DFT results

RPBE ΔSCF on r²SCAN+rVV10 geometries predicts that a surface Ru atom (bonded to 2 H and 9 Ru, and to O of the adsorbate; level with the adsorbate-free surface's top heavy atom; one of 3 alike) beside reacted acetone (turned into C3H7O (with H from the slab, on Ru)) on ruthenium (0001) bearing a complete H adlayer in the fcc positions (at a coverage of 0.99/nm²) (remark: other products may be lower) has a core-level Ru 3d5/2 binding energy (from the Fermi level, calibrated to one measured line) of 280.00 eV and a core-level Ru 3d5/2 binding-energy shift (relative to the substrate's own line) of 0.00 eV.